Calculated properties

According to PBEsol, Nb2AlN in P6_3/mmc, No. 194 has an elastic constant C33 of 352.9 GPa, an elastic constant C44 of 156.5 GPa, a Poisson's ratio (Hill average) of 0.259, a longitudinal speed of sound in a polycrystal of 7.292 km/s, a transverse speed of sound in a polycrystal of 4.158 km/s and an elastic Debye temperature of 574.4 K.

At the HSE06+BSE level, ordered BaHf0.5Zr0.5F6 in C222, No. 21 (under biaxial strain of +0.5% in the (100) plane) shows a binding energy of the lowest direct exciton of 2.466 eV, an energy of the lowest bright exciton of 7.319 eV and a refractive index at 589 nm with excitons of 1.622.

At the BEEF-vdW level, Co4Ni in Immm, No. 71 (under biaxial strain of -1.6% in the (100) plane) shows a magnetic moment of 1.45 μB per atom.

At the PET-OMat-S (machine-learned potential) level, TiMo2Cu in P4mm, No. 99 shows a lowest optical phonon at the zone centre (negative if imaginary) of 142.3 cm⁻¹.